Computed values

CCSD(T) with measured sublimation enthalpies gives the reaction Ni(tmeda)Cl2(g) + 4/7 N2O(g) → Ni(s) + 6/7 tmeda(g) + 2/7 HCN(g) + 4/7 CO(g) + 4/7 N2(g) + 2 HCl(g) (tmeda: tetramethylethylenediamine) a reaction enthalpy at 298 K of 0.72 eV.
ωB97M-V with measured sublimation enthalpies and rev-vdW-DF2's formation energy of the solid predicts that the overall deposition reaction MoCl5(g) + 9/2 SiH4(g) → MoSi2(s) + 5/2 SiCl2(g) + 9 H2(g) (remark: this method missed its lab check) has a reaction enthalpy at 298 K of -3.20 eV.